Computed values

When diffusion of Ti along the Σ11 (113)[11̄0] symmetric tilt GB in fcc Rh is calculated with RPBE (remark: the same calculation in r2SCAN missed its lab check), the diffusion activation energy along [11̄0], including any defect formation is 2.14 eV, the diffusion activation energy along [332̄], including any defect formation is 2.98 eV, the change in diffusion activation energy from bulk to boundary (direction of lowest activation energy) is -1.32 eV and the segregation-corrected activation energy difference, Q_gb + E_seg − Q_bulk (easiest direction) is -1.36 eV.
We ran DFT (r2SCAN) on H grain-boundary diffusion in the (112̄4)[11̄00] symmetric tilt GB of HCP Ru (remark: this method missed its lab check) and found that its diffusion activation energy along [11̄00], including any defect formation is 0.74 eV, its diffusion activation energy along [224̄3̄], including any defect formation is 0.68 eV, its change in diffusion activation energy from bulk to boundary (direction of lowest activation energy) is 0.16 eV and its segregation-corrected activation energy difference, Q_gb + E_seg − Q_bulk (easiest direction) is -0.24 eV.